{"compound": "Ca2NH", "space_group": "P-3m1, trigonal", "system": "Si atom occupying a N lattice site, 1 in 9", "method": "RPBE+D3", "M_tot per cell [Bohr magnetons]": 0.999, "largest on-site spin moment [Bohr magnetons]": 0.185}
{"compound": "HfZrSi2O8", "space_group": "I-4m2, tetragonal", "system": "neutral missing Si atom (site 1 of 2), 36-atom cell", "method": "PBE", "mean outward relaxation of the nearest neighbours around the defect [Å]": 0.071, "largest displacement of a host atom [Å]": 0.097}
{"compound": "NbWS3Se", "space_group": "Pmm2, orthorhombic", "method": "PBE+D3(BJ)", "ΔHf [eV per atom]": -0.98}
{"compound": "HfTiSi2O8", "space_group": "I-4m2, tetragonal", "system": "neutral antisite Ti on the Si sublattice (site 1 of 2), 36-atom cell", "method": "PBEsol", "mean outward relaxation of the nearest neighbours around the defect [Å]": 0.135, "largest displacement of a host atom [Å]": 0.135}
{"compound": "Pt3PdSb8", "space_group": "R-3, rhombohedral", "method": "revTPSS", "N(E) within ~0.4 eV of EF [states/eV per atom]": 0.254}
{"compound": "(0 1 0)-oriented NiCu5 surface", "space_group": "C2/m, monoclinic", "system": "3.8 Å film", "method": "r2SCAN", "work function φ [eV]": 4.61}
{"compound": "(11-20)-oriented Sc2In surface", "space_group": "P63/mmc, hexagonal", "system": "7.6 Å film", "method": "PBE", "average nearest-neighbor distance [Å]": 3.004, "geometric slab thickness excluding atomic radii [Å]": 5.248, "shortest interatomic distance [Å]": 2.911}
{"compound": "CsK3Cl4", "space_group": "Im-3m, cubic", "method": "LDA", "V/N [Å3/atom]": 26.3}
{"compound": "TaNbN", "space_group": "P31m", "system": "S substituting for N (site 1 of 2), 1 in 9", "method": "r2SCAN", "N(E) within ~0.4 eV of EF [states/eV per atom]": 0.438}
{"compound": "Al2PAs", "space_group": "P-4m2, tetragonal", "system": "neutral missing As atom (site 2 of 2), 24-atom cell", "method": "HSE06+D3(BJ)", "remark": "doubtful", "theoretical largest Eg near the Fermi energy [eV]": 1.199, "M_tot per cell [Bohr magnetons]": 0.000, "largest on-site spin moment [Bohr magnetons]": 0.000}
{"compound": "(1 1 1)-oriented vacancy-ordered double perovskite Rb2SnBr6 surface", "system": "6.4 Å film", "method": "LDA", "ionisation energy [eV]": 6.63}
{"compound": "Sb2Te3", "space_group": "Pnma, orthorhombic", "system": "free-standing 2D crystal, 1 layer", "method": "PET-OMat-S+D3(BJ) (machine-learned potential)", "ΔHf [eV per atom]": 0.03}